First-principles data

Compound & Symmetry & Case & measured & Theory & Bulk modulus [GPa] \\
\hline
Al2TeS4 & C2/m, monoclinic & - & - & PET-OMat-S+D3(BJ) (machine-learned potential) & 25 \\
Co4Ga3Pb & R-3m, rhombohedral & - & - & GGA-PBEsol & 142 \\
CdSc2O4 & P-42m & - & - & HSE & 82 \\
ordered Mg0.4Hg0.6Te & I-4m2, tetragonal & - & - & PET-MAD-S 1.6 (machine-learned potential) & 38 \\
ScPt2Zn2 & P4/mmm & on the lattice of LaPt2Zn2 & - & GGA-PBEsol & 78 \\
PdSnSe4 & P2_1/c, monoclinic & - & - & rVV10 & 55 \\
Al2SiO5 & Cmcm, orthorhombic & - & Al2SiO5 (sillimanite, Pnma): bulk modulus 171.4 GPa & r²SCAN & 237 \\
MgGeO3 & Pnma, orthorhombic & keeping the MgSiO3 lattice & unstrained MgGeO3 (perovskite, Pnma): bulk modulus 229 GPa & SG4 & 331 \\